DFT results

1. C4 Hf8 N3 [C2/m], O_i× defect, vs. pure elements, 30 atoms/cell: optB86b-vdW (remark: doubtful: it includes the strain energy of another functional's geometry) ΔE_f -5.41 eV
2. Zr3AlC2 MAX phase [P63/mmc], Mo substituting for Al, 1 in 6: PBEsol+DMFT largest screened d-shell local moment in the paramagnetic phase 0.269 μ_B, largest unscreened (instantaneous) d-shell local moment 1.846 μ_B
3. Cd4Zn3SeTe6 [R3m], neutral Te-on-Cd antisite (site 1 of 4), 42-atom cell, from the pure elements: r2SCAN+D4 ΔE_f 2.61 eV
4. MnCo [P-3m1], (10-10) surface, 4.2 Å film: DFT-PBEsol (remark: doubtful) surface energy σ 3.03 J/m^2
5. Fe1 Ga2 Ir3 [P4/mmm]: DFT-r2SCAN average DOS within approximately ±0.2 eV of the Fermi level 0.275 states/eV per atom, spin polarization near the Fermi level -38.23 %, maximum site-projected spin moment 3.345 μ_B
6. Mg1 Pb2 S1 Se2 [P3m1], (11-20) facet, 6.1 Å thick film: DFT-r2SCAN calculated bandgap 1.11 eV
7. Al1 As4 Ga2 In1 [I-4], V_Ga× defect (site 1 of 2), vs. pure elements, 32 atoms/cell: r2SCAN+D3(BJ)-ATM ΔE_f 3.88 eV
8. Ni1 Rh3 Ru4 [P-6m2]: DFT-PBEsol average DOS within approximately ±0.2 eV of the Fermi level 1.162 states/eV per atom, Voigt–Reuss–Hill shear modulus 146.1 GPa, aggregate Young's modulus Y (VRH) 378.2 GPa, single-crystal elastic constant C11 539.6 GPa, single-crystal elastic constant C12 198.5 GPa, single-crystal elastic constant C13 179.8 GPa
9. germanium dioxide (GeO2) [Pnma], (100) facet, 4.8 Å thick film: HSE12 EA 3.80 eV
10. Ru4 Ta5 W1 [P4/mmm], (101) facet, 9.4 Å thick film: r2SCAN+SOC (remark: doubtful: it includes the strain energy of another functional's geometry) surface energy σ 3.01 J/m^2
11. Bi1 S1 Sc3 Se4 Te1 [Cm]: DFT (LDA) (remark: doubtful: it includes the strain energy of another functional's geometry) alloy formation enthalpy from the C2/m parent compounds Bi4Se4TeS and Sc4Se4TeS 10.80 meV per atom
12. Al2 Ca1 Pt1 [R3m], Na_Ca defect, on 1 of 8 sublattice sites: DFT-HSE06 (remark: doubtful) average DOS within approximately ±0.4 eV of the Fermi level 0.312 states/eV per atom
13. Hf2 S4 Se2 Zr1 [C2], sheet, 2 layers thick: r2SCAN+D3(BJ) (remark: doubtful) CBM effective mass 0.46 m0
14. Cd1 Cl3 Fr1 [Pm-3m], In_Cd defect, on 1 of 8 sublattice sites: r2SCAN+rVV10 ΔE_sub 0.69 eV
15. Sc1 Zn3 Zr2 [P4/mmm]: r2SCAN+D3(BJ)+SOC average DOS within approximately ±0.2 eV of the Fermi level 0.691 states/eV per atom
16. Cd5 Hg2 S8 Zn1 [Cm], Zn_Hg× defect (site 2 of 2), 48 atoms/cell: DFT-r2SCAN average outward relaxation of the first-neighbor shell around the defect -0.188 Å, maximum host-atom displacement Δr_max 0.213 Å